Calculated properties

Be2 Ga1 Ti3 (space group P-3m1, No. 164), neutral gallium-on-beryllium antisite defect (Ga_Be), relative to the pure elements, supercell of 36 atoms by DFT (PBE) (remark: doubtful: it includes the strain energy of another functional's geometry) → defect formation energy -0.3 eV
Li2 O3 Si1 (space group Cmc21, No. 36), neutral oxygen interstitial (O_i), relative to the pure elements, supercell of 48 atoms by LAK (remark: doubtful: it includes the strain energy of another functional's geometry) → defect formation energy 2.1 eV
Ga1 In1 N4 Y2 (space group R-3m, No. 166), neutral missing indium atom (V_In), relative to the pure elements, supercell of 32 atoms by DFT (r2SCAN) → defect formation energy 6.0 eV
Bi2 Sb2 Se1 Te5, neutral selenium-on-bismuth antisite defect (Se_Bi) (next to 1 Se and 5 Te) in a sheet, relative to the pure elements, supercell of 20 atoms by SevenNet-l3i5 (machine-learned potential) → defect formation energy 0.9 eV
B2 Mn1 (space group P6/mmm, No. 191), neutral missing manganese atom (V_Mn), 24-atom host supercell, Mn-rich regime by MACE-MPA-0 (machine-learned potential) → defect formation energy 1.7 eV
Se8 Ta1 W3 (space group Pmm2, No. 25), neutral missing selenium atom (V_Se) (site 4 of 4), relative to the pure elements, supercell of 24 atoms by DFT (PBEsol) (remark: doubtful: it includes the strain energy of another functional's geometry) → defect formation energy 3.3 eV
B2 MgPd, neutral missing palladium atom (V_Pd), 32-atom host supercell, Mg-rich regime by DFT (PBEsol) → defect formation energy 0.1 eV
HfZr2N3 (space group P-3m1), neutral C interstitial, 36-atom cell, from the pure elements by PET-OMat-S (machine-learned potential) → defect formation energy 4.2 eV
Na1 P1 Sn1 (space group P63mc, No. 186), neutral tin-on-sodium antisite defect (Sn_Na), relative to the pure elements, supercell of 24 atoms by DFT (r2SCAN) → defect formation energy 2.2 eV
Al1 In5 P6 (space group P-4m2, No. 115), neutral aluminum-on-indium antisite defect (Al_In) (site 3 of 3), relative to the pure elements, supercell of 24 atoms by PBE+rVV10L (remark: doubtful: it includes the strain energy of another functional's geometry) → defect formation energy -0.7 eV
Nb1 Ti5 (space group P6/mmm, No. 191), neutral niobium-on-titanium antisite defect (Nb_Ti) (14-fold site), 36-atom host supercell, Ti-rich regime by r²SCAN+SOC (remark: doubtful: it includes the strain energy of another functional's geometry) → defect formation energy 0.2 eV
Al2 As1 Sb1 (space group P3m1, No. 156), neutral arsenic interstitial (As_i), relative to the pure elements, supercell of 48 atoms by MACE-MPA-0 (machine-learned potential) → defect formation energy 2.1 eV
θ-Al2O3 (space group C2/m, No. 12), neutral missing oxygen atom (V_O) (site 3 of 3), 30-atom host supercell, Al-rich regime by PET-OMat-S (machine-learned potential) → defect formation energy 1.7 eV
Hf1 N1 (space group P63/mmc, No. 194), neutral nitrogen interstitial (N_i), 36-atom host supercell, N-rich regime by PET-OMAD-S (machine-learned potential) → defect formation energy 3.0 eV
Mo3 Re1 (space group P4/mmm, No. 123), neutral missing molybdenum atom (V_Mo) (next to 8 Mo), 32-atom host supercell, Re-rich regime by DFT (PBEsol) → defect formation energy 2.4 eV
Cd3 S2 Se1 (space group Imm2, No. 44), neutral sulfur-on-selenium antisite defect (S_Se), relative to the pure elements, supercell of 30 atoms by DFT (r2SCAN) → defect formation energy -0.1 eV